Computed values

ferroelectric orthorhombic hafnium(IV) oxide, Sc incorporated on the Hf sublattice, charge 0, spin 1/2, about C1 symmetry, nucleus: O with 1 Sc at 2.16 Å and 2 Hf at 2.24 to 2.25 Å, with the most spin by HSE06 (remark: a lower, rearranged state exists; the electron may be partly the host's own) => PAW-sphere p spin population of the atom 0.662 electrons